According to r²SCAN with HSE06's shift, NbTaZrOx glass (Nb:Ta:Zr = 36:34:30) (remark: a learned potential made the glass) has a calculated Tauc gap of 4.30 eV and a refractive index at 633 nm of 2.189.

At the r2SCAN level, Ge–S glass (22 at.% Ge and 78 at.% S) (remark: a learned potential made the glass) shows a static dielectric constant of 5.26.

According to r²SCAN with HSE06's shift, TaHfSrOx glass (Ta:Hf:Sr = 60:22:18) (remark: a learned potential made the glass) has a calculated Tauc gap of 4.83 eV and a refractive index at 633 nm of 2.014.

According to r²SCAN+rVV10, Si-Sr-O-N glass (cation ratio Si:Sr = 94:6, N/(N+O) = 0.53) (remark: a learned potential made the glass) has a density of 2.947 g/cm³, a Young's modulus of 159 GPa, a mean coordination of the cations of 4.20, a mean bond length of 1.810 Å and a formation energy of -1.88 eV/atom.

At the r2SCAN level, amorphous La61Y20Ti19 oxide (remark: a learned potential made the glass) shows a static dielectric constant of 22.9.

According to r²SCAN with HSE06's shift, Ga-doped In₂O₃ glass (22 cation % Ga) (remark: a learned potential made the glass) has a refractive index at 633 nm of 2.110.

At the r²SCAN with HSE06's shift level, Ge–Te–Se–S glass (16 at.% Ge, 11 at.% Te, 55 at.% Se and 18 at.% S) (remark: a learned potential made the glass; this method failed a lab check: Tauc gap, between like materials) shows a calculated Tauc gap of 1.47 eV.

At the r²SCAN with HSE06's shift level, SiMgYOx glass (Si:Mg:Y = 58:33:9) (remark: a learned potential made the glass) shows a calculated Tauc gap of 6.41 eV and a refractive index at 633 nm of 1.601.

At the r²SCAN with HSE06's shift level, Hf-Al-Si-O-N glass (cation ratio Hf:Al:Si = 75:13:12, N/(N+O) = 0.16) (remark: a learned potential made the glass) shows a calculated Tauc gap of 4.41 eV and a refractive index at 633 nm of 2.098.

At the r2SCAN level, non-crystalline W–Al–Ni (50 at.% W, 29 at.% Al and 21 at.% Ni) (remark: a learned potential made the glass) shows a density of 12.77 g/cm³, a mean coordination of 12.4, a mean bond length of 2.747 Å and a formation energy of 0.0626 eV/atom.

At the r²SCAN with HSE06's shift level, Ge–Te–Se glass (17 at.% Ge, 75 at.% Te and 8 at.% Se) (remark: a learned potential made the glass) shows a refractive index at 1550 nm of 4.293.

According to r²SCAN with HSE06's shift, amorphous Hf60Sr35Sc5 oxide (remark: a learned potential made the glass) has a calculated Tauc gap of 5.42 eV and a refractive index at 633 nm of 1.952.

According to r²SCAN with HSE06's shift, lanthanum aluminum oxide glass (La₀.₈Al₀.₂O₁.₅) (remark: a learned potential made the glass) has a calculated Tauc gap of 5.17 eV and a refractive index at 633 nm of 2.027.

According to r2SCAN, Zr-La-Si-Hf-O-N glass (cation ratio Zr:La:Si:Hf = 38:26:20:16, N/(N+O) = 0.5) (remark: a learned potential made the glass) has a static dielectric constant of 23.7.

At the a learned potential level, Si-Al-Y-O-N glass (cation ratio Si:Al:Y = 52:30:18, N/(N+O) = 0.22) shows a density of 3.201 g/cm³, a number density of 78.64 atoms/nm³ and a mean coordination of the cations of 4.546.

At the r²SCAN with HSE06's shift level, amorphous Sb27Ge15Si12Se46 (remark: a learned potential made the glass; this method failed a lab check: Tauc gap, between like materials) shows a calculated Tauc gap of 0.973 eV.